formula; system; method; remark; -1/-2 CTL referenced to the VBM of amorphous ZrO2 [eV]; thermodynamic transition level (-1/-2), energy below the conduction band minimum of amorphous ZrO2 [eV]; -1/-2 CTL referenced to the VBM of amorphous SiO2 [eV]; thermodynamic transition level (-1/-2), energy below the conduction band minimum of amorphous SiO2 [eV]
interstitial O near the interface of amorphous ZrO2 on amorphous SiO2; 0.6 Å into the amorphous ZrO2 from interface 1, bonded to 2 O at charge +2, bonded to 2 Si + 1 Zr at charge -2; HSE06; "one site in one model; a metastable level; includes a wider rearrangement of the stack; the defect moves or rebonds away from this site; not converged with the cell's size; an unsure charge correction; its depth differs with its charge; this method missed its lab check"; 0.84; 4.23; 1.60; 5.87